Computed values

When In4AlGaPAs5 (Cm, no. 8) is calculated with revTPSS, the volume is 26 Å³/atom.
We ran r2SCAN on PbHgSeTe (P3m1, no. 156) and found that its elastic constant C11 is 42.98 GPa, its elastic constant C12 is 28.69 GPa, its elastic constant C13 is 29.33 GPa, its elastic constant C33 is 40.64 GPa and its elastic constant C44 is -12.70 GPa.
We ran r2SCAN on a nanosheet of Bi2Se2Te and found that its ionization energy is 6.2 eV.
When Cs2Te3 (Cmc2_1, no. 36) (+2.25% shear strain between [100] and [010]) is calculated with PBE+D3(BJ), the hole mass (harmonic mean over directions) is 1.042 m_e.